DFT results

Formula, Symmetry, Method, Result
Mg2SeS, R-3m, r2SCAN, electron density of states mass 0.71 m_e; effective density of conduction states at 300 K 1.5e+19 per cm³; distance to the next conduction band 1.62 eV; hole mass 0.83 m_e; hole density of states mass 2.2 m_e; effective density of valence states at 300 K 8.2e+19 per cm³
monoclinic Al8MoW2, C2/m, r2SCAN, mean Bader basin volume (W) 32.5 Å³; mean Bader basin volume (Mo) 26.5 Å³; mean Bader basin volume (Al) 9.1 Å³